Computed values

r²SCAN predicts that hcp elemental magnesium in P6_3/mmc, No. 194 (uniaxial strain ∥ [11-20]: -2.4%) has a density of states within about 0.2 eV of the Fermi level of 0.362 states/eV per atom, a mean Fermi velocity of 9.360 10⁵ m/s, a Drude plasma energy (mean over directions) of 7.327 eV, a resistivity times mean free path, ρλ (mean over directions) of 10.69 10⁻¹⁶ Ω m², an energy relative to the unstrained cell of 2.623 meV/atom and a uniaxial stress, positive in tension of -1.518 GPa.

HSE06 gives Sc3Pd2Au in P4/mmm, No. 123 a density of states within about 0.2 eV of the Fermi level of 0.503 states/eV per atom.

GGA-PBEsol gives PdAl2 in Fm-3m a density of states within about 0.2 eV of the Fermi level of 0.383 states/eV per atom and a mean Fermi velocity of 10.65 10⁵ m/s.

LDA gives SrAlSi in P4/nmm a density of states within about 0.2 eV of the Fermi level of 0.662 states/eV per atom.

HSEsol gives TaNi5 in F-43m, No. 216 a density of states within about 0.2 eV of the Fermi level of 0.421 states/eV per atom.

LDA predicts that InCdVBr6 in P312, No. 149 (using the InMnVBr6 cell parameters) has a density of states within about 0.2 eV of the Fermi level of 0.574 states/eV per atom, a spin polarisation near the Fermi level of 92.92 % and a largest spin moment on one atom of 2.309 μB.

r²SCAN predicts that Lu2WMo in P4mm, No. 99 has a density of states within about 0.2 eV of the Fermi level of 0.722 states/eV per atom, a mean Fermi velocity of 3.929 10⁵ m/s, a Drude plasma energy (mean over directions) of 4.281 eV, a Drude plasma energy (in the basal plane) of 4.606 eV, a Drude plasma energy (along c) of 3.542 eV and a resistivity times mean free path, ρλ (mean over directions) of 12.49 10⁻¹⁶ Ω m².

rev-vdW-DF2 gives Sc4Ge2Br3Cl in Cm a density of states within about 0.2 eV of the Fermi level of 0.217 states/eV per atom.

r²SCAN predicts that AgZrRuRh in F-43m, No. 216 has a density of states within about 0.2 eV of the Fermi level of 1.060 states/eV per atom, a mean Fermi velocity of 2.730 10⁵ m/s, a Drude plasma energy (mean over directions) of 4.314 eV and a resistivity times mean free path, ρλ (mean over directions) of 8.512 10⁻¹⁶ Ω m².

GGA-PBEsol gives SrMg5 in P6/mmm (on the lattice of SrIn5) a density of states within about 0.2 eV of the Fermi level of 0.501 states/eV per atom, a Drude plasma energy (mean over directions) of 4.861 eV, a Drude plasma energy (in the basal plane) of 4.609 eV, a Drude plasma energy (along c) of 5.328 eV, a resistivity times mean free path, ρλ (mean over directions) of 14.72 10⁻¹⁶ Ω m² and a resistivity times mean free path, ρλ (in the basal plane) of 16.04 10⁻¹⁶ Ω m².

HISS+SOC gives InGaAsSb in P4mm, No. 99 ((001) biaxial strain, ε∥ = +1.5%, ε⊥ = 0) a density of states within about 0.2 eV of the Fermi level of 0.293 states/eV per atom, a mean Fermi velocity of 9.345 10⁵ m/s, an energy relative to the unstrained cell of 4.376 meV/atom and a mean in-plane stress, positive in tension of 1.777 GPa.

HSE06 gives W3MoAl2C2 in P3m1, No. 156 a density of states within about 0.2 eV of the Fermi level of 0.401 states/eV per atom.